C13H11Cl2NO4 (P-1, #2) by r2SCAN+rVV10 → electron mass (along a) 10 m_e
Li4PbGeO6 (C2, #5) by r2SCAN meta-GGA → electron mass (along b) 0.47 m_e, electron mass (at 8° from a) 0.53 m_e, electron mass (at 8° from the normal to the ab plane) 0.80 m_e
Tl4ThSe4 (C2/m, #12) by r2SCAN+rVV10 → electron mass (along b) 0.51 m_e, electron mass (at 7° from [10−1]) 0.87 m_e, electron mass (at 11° from [101]) 1.9 m_e
RbTlTcBr6 (C2/c, #15) by r2SCAN+rVV10 → electron mass (at 13° from a) 5.8 m_e, electron mass (at 13° from the normal to the ab plane) 22 m_e
Rb2Sc2NpS6 (C2/m, #12) by r2SCAN+rVV10 → electron mass (along a) 2.5 m_e, electron mass (along b) 3.6 m_e
ZnFeP2O7 (P-1, #2) by r2SCAN+U → electron mass (at 17° from [01−1]) 0.54 m_e, electron mass (at 7° from [1−1−1]) 0.60 m_e, electron mass (at 14° from a) 0.71 m_e
NaCeTeSe (R3m) by r2SCAN+rVV10 → electron mass (in the ab plane) 13 m_e
KNaOsCl6 (P312, #149) by r2SCAN+rVV10 → electron mass (in the ab plane) 11 m_e, electron mass (along c) 45 m_e
C11H11CaNO7 (P-1) by r2SCAN+rVV10 → electron mass (at 11° from b) 3.4 m_e, electron mass (at 18° from c) 5.6 m_e, electron mass (at 12° from the normal to the bc plane) 10 m_e
RbAgAl2Br8 (P-3, #147) by r2SCAN+rVV10 → electron mass (in the ab plane) 0.37 m_e, electron mass (along c) 0.36 m_e
Sr4Bi2S (Cmce) by r2SCAN+rVV10 → electron mass (along c) 0.13 m_e, electron mass (along b) 0.17 m_e, electron mass (along a) 0.17 m_e
SnMoF5 (C2/c, #15) by r2SCAN+U → electron mass (along c) 0.82 m_e, electron mass (normal to the bc plane) 0.89 m_e, electron mass (along b) 0.90 m_e